[HSE06] MoY2O2 (space group I4/mmm) (remark: not the ground state; without LO-TO splitting): highest Γ-point phonon frequency = 522 1/cm
[LDA] AlAgSiS4 (space group I-4): single-crystal elastic constant C13 = 44.30 GPa, single-crystal elastic constant C33 = 73.55 GPa, single-crystal elastic constant C44 = 32.48 GPa, ν (Hill average) = 0.297, aggregate compressional wave velocity VP = 4.790 km/s, speed of sound (shear waves, polycrystal) = 2.573 km/s
[MVS] HfScP2 (space group I4_1/amd): density of states N(E) averaged over approximately EF ± 0.2 eV = 0.311 states/eV per atom
[r2SCAN+D4] K4Na2Li2Te3Se (space group Fmm2) (remark: doubtful: it includes the strain energy of another functional's geometry): ΔHf = -1.23 eV per atom
[PET-MAD-S 1.6 (machine-learned potential)] Ra2AsI (space group R-3m), ε = -3% along [11-20], all other strain components zero: strain energy = 4.980 meV/atom, σ_uniaxial (tensile > 0) = -1.096 GPa
[AM05] Ag3Cd2 (space group Immm), uniaxially strained by -1.5% along [001]: density of states N(E) averaged over approximately EF ± 0.2 eV = 0.272 states/eV per atom, strain energy = 1.130 meV/atom, σ_uniaxial (tensile > 0) = -1.232 GPa
[OFR2] Ag2Tl2Rb3CsTe4 (space group Pm): mh* (harmonic average over directions) = 1.024 mₑ
[PET-OMat-S (machine-learned potential)] ZnSrNaAs (space group Imm2): ω_max(Γ) of the simulation cell = 160.4 1/cm
[PBEsol] ZnCs2Cl4 (space group I4/mmm): lowest optical phonon frequency at Γ (imaginary shown as negative) = 21.38 1/cm, ε∞ (isotropic average) = 3.113, zero-frequency electronic refractive index (directional average) = 1.764, birefringence Δn (ne − no) = -0.054; vs experimental value: ZnCs2Cl4 (Pnma): refractive index = 1.6 (at 589 nm, greatest principal value)
[TM] Pb3SnCl8 (space group Cm): mh* (harmonic average over directions) = 2.668 mₑ
[PBEsol] Ni2Ca3O5 (space group Immm) (remark: doubtful): GH = 79.16 GPa, Young's modulus (Voigt–Reuss–Hill average) = 198.8 GPa, ν (Hill average) = 0.256, aggregate compressional wave velocity VP = 7.275 km/s, speed of sound (shear waves, polycrystal) = 4.167 km/s, Debye temperature (elastic) = 609.4 K
[HSE12s] Ga3Sc4N7 (space group R3m): calculated energy gap = 1.85 eV